DFT results

GaF3(01-12) (5-fold-coordinated site), ligand transfer F* + SiHCl(CH3)2 → Cl* + SiHF(CH3)2, which hands Cl to a top Ga atom (originally bonded to 5 F), A = 2.01 nm² per surface cell
functional: HSE06-D3(BJ)//r²SCAN+rVV10
remark: not checked against measurements; the ligand ends on another atom
energy of the separated products relative to the most strongly bound state found: 1.30 eV

the reaction O2* → 2 O* on Ru(0001) precovered with 3.1 Me-amd per nm², 1.59 nm² cell, Me-amd: N,N'-dimethylacetamidinate
functional: rev-vdW-DF2
remark: not checked against measurements
reaction energy for separately adsorbed reactants and products: -3.45 eV

RhO(acac)* → RhO* + acac* on Rh(100), acac: acetylacetonate
functional: optB88-vdW//rev-vdW-DF2
remark: this method puts whole depositions too far uphill
reaction energy for separately adsorbed reactants and products: 0.36 eV

reaction of adsorbed H2 with adsorbed Br to give adsorbed HBr and adsorbed H on Mo(321) pre-covered with 7.2 Br atoms per nm², lateral cell area: 1.11 nm²
functional: RPBE//rev-vdW-DF2
remark: not checked against measurements
reaction energy for separately adsorbed reactants and products: 0.72 eV